First-principles data

At the DFT-r2SCAN level, an In atom (bonded to 5 O; 3.97 Å from the defect) at an O vacancy holding one H (charge -1; as H on metal; the missing O was bonded to 1 In, 1 Ga and 1 Zn; nearest metals In at 1.9 Å, Ga at 2.1 Å, Zn at 2.1 Å, Ga at 2.8 Å and Ga at 3.2 Å) in InGaZnO4 in the amorphous state (remark: such values missed their lab check, which had only other elements; a learned potential made the glass; it may ionize in a larger cell; metals trap two of the electrons, and in HSE06 such forms are almost never as stable as charge +1) shows a ¹¹⁵In C_Q of 273 MHz and a quadrupolar asymmetry of 0.21.